crystal, space group, theory, net magnetization [Bohr magnetons per atom]
Ta4CN3, "P-6m2, No. 187", r2SCAN, 0.00
Zr2W3Re, "R-3m, No. 166", r2SCAN, 0.00
Li3Zn2Be8B3O16, "P-4, No. 81", r2SCAN, 0.00
CuMg2AlS4, "Pmn2_1, No. 31", r2SCAN, 0.00